Calculated properties

* CrMo4W (#123): DFT (r2SCAN) tungsten site moment -0.10 μB, chromium site moment 0.88 μB
* Fe5Ge (#65): DFT (r2SCAN) germanium site moment -0.11 μB
* AlFe2Ni3 (#65): DFT (r2SCAN) aluminum site moment -0.04 μB
* FeMn2Se4 (#12): DFT (r2SCAN) manganese site moment 3.95 μB, iron site moment -3.51 μB
* CoFe2Ni3 (#65): DFT (r2SCAN) iron site moment 3.05 μB, cobalt site moment 1.92 μB
* MnNa2O6Ru (#14): r2SCAN+U manganese site moment 2.46 μB, ruthenium site moment -0.96 μB
* F8NpRb2 (#139): DFT (r2SCAN) neptunium site moment 0.94 μB
* GdN7RaSi4 (#186): DFT (r2SCAN) gadolinium site moment 6.87 μB
* Li14N9Tc2 (#147): DFT (r2SCAN) technetium site moment 0.21 μB
* GaSc2Zr (#123): DFT (r2SCAN) scandium site moment 0.41 μB, zirconium site moment 0.71 μB, gallium site moment -0.07 μB
* CrPt6Ta (#123): DFT (r2SCAN) tantalum site moment 0.07 μB, chromium site moment 3.46 μB
* AgK2Se8U3 (#8): r2SCAN+rVV10 silver site moment -0.03 μB